Computed values

| compound | symmetry | case | method | remark | result |
|---|---|---|---|---|---|
| HfMo2Ga2 | - | (100) film, about 10 Å thick (on the ordered crystal's own axes) | DFT-r2SCAN | - | work function 4.32 eV |
| In4AlPAs4 | I-4m2, no. 119 | (100) facet, film thickness 6.3 Å | DFT-PBEsol | - | ionization potential 5.01 eV |
| Hf3VIr12 | P4/mmm | Pd substituting for Ir (site 2 of 5), 1 in 24 | r²SCAN+SOC | doubtful: it includes the strain energy of another functional's geometry | substitution energy 0.58 eV |
| HfZrNbS6 | - | sheet | SG4 | - | work function 5.34 eV |
| BaAuIn2Ge | I4mm, no. 107 | (100) facet, film thickness 9.3 Å | optB88-vdW | - | density of states within about 0.2 eV of the Fermi level 0.665 states/eV per atom |
| Mg3Ga | Pm-3m, no. 221 | (111) facet, film thickness 7.5 Å | r²SCAN+SOC | - | work function 3.89 eV |
| In2GaP2As | Cm, no. 8 | (010) facet, film thickness 10.2 Å | HSE03 | - | theoretical smallest direct gap 1.644 eV |
| TiCr3Te8 | R-3m, no. 166 | 2D sheet, 2-layer slab | r²SCAN+rVV10 | doubtful | cleavage energy 0.35 J/m² |